Computed values

Compound & Symmetry & Method & Plasma frequency ωp [eV] & Root-mean-square Fermi velocity [×10⁵ m/s] & Resistivity–mean free path product (ρλ) [×10⁻¹⁶ Ω m²] & Lowest plasma frequency ωp [eV] & ωp,max [eV] & ρ0λ along the best axis [×10⁻¹⁶ Ω m²] \\
\hline
ordered Hf0.5Ti0.5 & Cmcm & DFT (r2SCAN) & 3.18 & 2.97 & 15.3 & 3.08 & 3.25 & 14.3 \\
HfZr2Rh5 & Pbam & DFT (r2SCAN) & 2.95 & 3.76 & 23.8 & 2.52 & 3.22 & 21.2 \\
ScAsTe & P4/nmm & DFT (r2SCAN) & 4.91 & 7.74 & 18.3 & 2.39 & 5.77 & 14.1 \\
Cs5As2Br12 & R-3m & r²SCAN+rVV10 & 0.75 & 1.22 & 117 & 0.27 & 0.89 & 83.3 \\
NiSnSe4 & C2/m & r²SCAN+rVV10 & 1.02 & 2.95 & 166 & 0.85 & 1.24 & 122 \\
Rh2NiLaB & P4/mmm & DFT (r2SCAN) & 2.89 & 5.97 & 39.1 & 2.26 & 3.15 & 33.4 \\
AlCu2NiSc4 & R-3m & DFT (r2SCAN) & 4.24 & 4.09 & 11.8 & 3.81 & 4.44 & 10.8 \\
AlTa3C & Cmcm & DFT (r2SCAN) & 3.60 & 4.65 & 18.7 & 2.35 & 4.09 & 14.4 \\